{"compound": "GaAs", "space_group": "P63mc", "system": "extrinsic stacking fault on (0001)", "method": "PBEsol on r2SCAN geometries", "fault-induced potential step ΔV (electron potential energy), crossing towards the cation face [eV]": 0.003}
{"compound": "ZnTe", "space_group": "F4̄3m", "system": "(111) coherent twin boundary, rotation twin, 3% tensile strain normal to the plane, including the work done against that constant stress", "method": "HSE06 on r2SCAN geometries", "fault-induced potential step ΔV (electron potential energy), crossing towards the cation face [eV]": -0.004}
{"compound": "GaP", "space_group": "F-43m", "system": "intrinsic stacking fault on (111), under 2% compressive biaxial strain in the plane", "method": "LDA on r2SCAN geometries", "fault-induced potential step ΔV (electron potential energy), crossing towards the cation face [eV]": -0.027}
{"compound": "CdS", "space_group": "P6₃mc", "system": "growth-type intrinsic stacking fault (I1) on (0001), 2% biaxial tensile strain in the plane", "method": "LDA on r2SCAN geometries", "fault-induced potential step ΔV (electron potential energy), crossing towards the cation face [eV]": -0.052}
{"compound": "SiC", "space_group": "P63mc", "system": "single Shockley stacking fault (3,1) on (0001), 4H polytype, Zhdanov numbers counted towards the Si face, under 2% compressive biaxial strain in the plane", "method": "LDA on r2SCAN geometries", "fault-induced potential step ΔV (electron potential energy), crossing towards the cation face [eV]": 0.003}
{"compound": "BN", "space_group": "F4̄3m", "system": "extrinsic (extra-plane) stacking fault on (111)", "method": "LDA on r2SCAN geometries", "fault-induced potential step ΔV (electron potential energy), crossing towards the cation face [eV]": 0.073}
{"compound": "InP", "space_group": "F-43m", "system": "intrinsic stacking fault on (111)", "method": "PBEsol on r2SCAN geometries", "fault-induced potential step ΔV (electron potential energy), crossing towards the cation face [eV]": 0.023}
{"compound": "InSb", "space_group": "F4̄3m", "system": "(111) coherent twin boundary, twinned by rotation, not reflection, both in-plane axes shortened by 2%", "method": "HSE06 on r2SCAN geometries", "fault-induced potential step ΔV (electron potential energy), crossing towards the cation face [eV]": -0.004}
{"compound": "BAs", "space_group": "F4̄3m", "system": "(111) coherent twin boundary, rotation twin, 3% tensile strain normal to the plane, including the work done against that constant stress", "method": "HSE06 on r2SCAN geometries", "fault-induced potential step ΔV (electron potential energy), crossing towards the cation face [eV]": -0.020}
{"compound": "BeO", "space_group": "P6₃mc", "system": "I_2 stacking fault on (0001), ε_⊥ = −3% (tension positive), energies as enthalpies at the resulting constant normal stress", "method": "LDA on r2SCAN geometries", "fault-induced potential step ΔV (electron potential energy), crossing towards the cation face [eV]": -0.373}
{"compound": "CdTe", "space_group": "F4̄3m", "system": "(111) coherent twin boundary, rotation twin, 3% tensile strain normal to the plane, including the work done against that constant stress", "method": "LDA on r2SCAN geometries", "fault-induced potential step ΔV (electron potential energy), crossing towards the cation face [eV]": 0.000}
{"compound": "AlN", "space_group": "F-43m", "system": "twin lamella three spacings thick on (111), both faces together", "method": "PBEsol on r2SCAN geometries", "fault-induced potential step ΔV (electron potential energy), crossing towards the cation face [eV]": 0.477}
{"compound": "ZnO", "space_group": "P6₃mc", "system": "growth-type intrinsic stacking fault (I1) on (0001), normal strain of +3% across the plane (positive = tensile), σ_⊥ held at the resulting value and its work included", "method": "HSE06 on r2SCAN geometries", "fault-induced potential step ΔV (electron potential energy), crossing towards the cation face [eV]": -0.068}